DFT (r2SCAN) gives MgCaBa6 (I4/mmm) (remark: doubtful: it relaxed to a cell whose proportions differ from the given one's by over 8%; without LO-TO splitting) an ω_max(Γ) of 134 cm^-1.

PET-OMAD-S (machine-learned potential) predicts that Cu2Pt3W (P4/mmm) (remark: without LO-TO splitting) has an ω_max(Γ) of 223 cm^-1.

PET-OMat-S (machine-learned potential) predicts that Cu4PdMg5 (P4/mmm) (remark: without LO-TO splitting) has an ω_max(Γ) of 278 cm^-1.

DFT (PBEsol) predicts that InGa2As2Sb (I-4m2) (remark: without LO-TO splitting) has an ω_max(Γ) of 237 cm^-1.

DFT (PBEsol) gives BaAuSbTe3 (P21/m) (remark: without LO-TO splitting) an ω_max(Γ) of 148 cm^-1.

PET-MAD-S 1.6 (machine-learned potential) predicts that BiSnCuAu (P3m1) (remark: without LO-TO splitting) has an ω_max(Γ) of 183 cm^-1.

DFT (PBEsol) gives Cs2AgAuTe2 (P-6m2) (remark: without LO-TO splitting) an ω_max(Γ) of 145 cm^-1.

DFT (PBEsol) gives Ir2TaScCa (I-4m2) (remark: without LO-TO splitting) an ω_max(Γ) of 285 cm^-1.

PET-OMAD-S (machine-learned potential) gives Ir2HfY (P4/mmm) (remark: without LO-TO splitting) an ω_max(Γ) of 194 cm^-1.

DFT (PBEsol) predicts that Ga2Ni4Sr (I4/mcm) (remark: without LO-TO splitting) has an ω_max(Γ) of 280 cm^-1.

DFT (PBEsol) gives ordered YGa1.5Al1.5 (R-3m) (remark: without LO-TO splitting) an ω_max(Γ) of 321 cm^-1.

PET-MAD-S 1.6+D3(BJ) (machine-learned potential) predicts that SnPbK2As2 (P3m1) (remark: without LO-TO splitting) has an ω_max(Γ) of 207 cm^-1.